Simulation summary

## Ni2PdO4 (space group Cmmm)
SevenNet-0 (machine-learned potential) results
remark: not the ground state
elastic Debye temperature: 388.7 K